Simulation summary

| Crystal | Space group | System | Theory | Remark | Result |
|---|---|---|---|---|---|
| A-type Ce2O3 | - | -3% biaxial strain in the (11-20) plane | PBEsol | doubtful | near-Fermi-level density of states (DOS, window half-width ≈ 0.2 eV) 1.622 states/eV per atom |
| Hf3TiRh4As4 | Pm, No. 6 | - | r²SCAN | doubtful: the average over energy may be far from the value at the Fermi level itself, and can even change the other way | near-Fermi-level density of states (DOS, window half-width ≈ 0.4 eV) 0.270 states/eV per atom |